Crystal & Space group & Case & Method & Remark & Result \\
\hline
CaCu$_{2}$Al (10$\bar{1}$0) surface & R$\bar{3}$m, #166 & 12.1 Å film & r2SCAN+D3(BJ) & - & surface energy γ 1.63 J/m² \\
Nb$_{2}$SnPb$_{3}$ & Fdd2, #43 & - & PBEsol & - & formation enthalpy 0.04 eV atom⁻¹ \\
Ag$_{4}$Al$_{5}$ (100) surface & P$\bar{1}$, #2 & 12.1 Å film & HSE06 & - & calculated VBM–CBM gap 0.00 eV \\
NiBi$_{2}$F$_{8}$ & - & neutral F monovacancy (next to 2 Ni) in a sheet, 33-atom cell & LDA+U & doubtful & electron affinity (EA) 5.03 eV \\
Ba$_{3}$CaGa$_{3}$ & P6$_{3}$/mmc, #194 & neutral native Ga interstitial, 42-atom cell & HSE06 & - & electronic density of states near the Fermi level (within about 0.4 eV) 0.485 states/eV per atom \\
Mn2NiAl3 & P4/mmm & (101) surface, 8.0 Å film & LDA & - & electronic density of states near the Fermi level (within about 0.2 eV) 0.641 states/eV per atom; spin polarization near the Fermi level -12.19 %; largest single-site spin moment (m$_{max}$) 3.405 μ_B \\
LaTa2Fe3 & P4/mmm & (110) surface, 6.4 Å film & r²SCAN & - & calculated VBM–CBM gap 0.00 eV \\
Ag$_{5}$Cu$_{3}$ & Pmm2, #25 & Au substituting for Ag (next to 7 Ag and 6 Cu), 1 in 20 & SG4 & - & electronic density of states near the Fermi level (within about 0.4 eV) 0.283 states/eV per atom \\
sigma-Ni$_{2}$P$_{2}$O$_{7}$ (010) surface & P2$_{1}$/c, #14 & 4.9 Å film & r2SCAN+rVV10 & not the ground state & largest single-site spin moment (m$_{max}$) 1.689 μ_B \\
perovskite ZnGeO$_{3}$ & Pnma, #62 & - & GW (G0W0@HSE06) & - & calculated largest energy gap near the Fermi level 4.768 eV; calculated HOMO-LUMO gap 4.768 eV \\
GaS (001) surface & Pnnm, #58 & 10.9 Å film & AM05 & - & electron affinity (EA) 3.90 eV \\
ordered Ta$_{0.375}$Nb$_{0.625}$N & P$\bar{6}$m2, #187 & - & PBEsol & - & electronic density of states near the Fermi level (within about 0.4 eV) 0.202 states/eV per atom \\